Simulation summary

Calculations on ordered PtS$_{0.8}$Se$_{1.2}$ [P$\bar{3}$m1, #164] with r2SCAN+D3(BJ) yield a unit-cell edge length a of 3.651 Å and a c-axis length of 26.16 Å. Calculations on a selenium dopant on a sulfur site (Se$_\text{S}$) in germanium disulphide [P4$_2$/nmc, #137] (substituted fraction x = 1/16) with r2SCAN+D3(BJ) yield a unit-cell edge length a of 3.488 Å, a c-axis length of 11.05 Å, an average distance from the impurity site to the 2 nearest atoms of 2.352 Å and a ΔV$_{atom}$/V$_{atom}$ of 1.064 %.